bare Si(111), with adatoms and rest atoms (2×2), C atom (in CH3; bonded to 3 H, and to Si of the surface) of reacted AlMe2Cl (split into CH3AlCl (on Si) and CH3 (on Si)), coverage 0.65 per nm²; r2SCAN ΔSCF on r2SCAN+rVV10 geometries (remark: its lab check passed, but had no case like this; the real surface's full reconstruction is left out; other products may be lower); C 1s binding energy (referenced to the vacuum level of the adsorbate-free surface, calibrated to one measured line): 288.97 eV
NH2/NH-terminated β-Si3N4(0001) with 6.0 NH2 nm⁻² and 6.0 NH nm⁻², C atom (in a molecule with no bond to the surface; bonded to N and 3 C; one of 2 alike) of intact adsorbed W(NtBu)2(NMe2)2, 0.67 nm⁻² coverage; HSE06 ΔSCF on r2SCAN+rVV10 geometries (remark: its lab check passed, but had no case like this); C 1s binding energy (referenced to the vacuum level of the adsorbate-free surface, calibrated to one measured line): 290.30 eV
bare TiN(100), C atom (in C9H17N2Zr; bonded to 3 H and N; one of 4 alike) of the adsorbed product of the step ZrCp(NMe2)3 → Zr(C5H5)(NMe2)2* + NMe2*, coverage 0.86 per nm²; PBEsol ΔSCF on r2SCAN+rVV10 geometries (remark: its lab check passed, but had no case like this; the program warned about the relaxation's electronic state; the product may have lower forms; the hole is probably overscreened in this small cell); C 1s core-level binding energy (CLBE, Fermi-level reference, aligned to one measured peak): 286.27 eV
amorphous Al2O3 with a surface OH density of 7.2 nm⁻², C atom (bonded to 3 H and C) of intact adsorbed HexSH, 0.45 nm⁻² coverage; PBEsol ΔSCF on r2SCAN+rVV10 geometries (remark: its lab check passed, but had no case like this; one small patch, and a learned potential made the glass; the surface is metastable, as it has a lower form); C 1s binding energy (referenced to the vacuum level of the adsorbate-free surface, calibrated to one measured line): 289.37 eV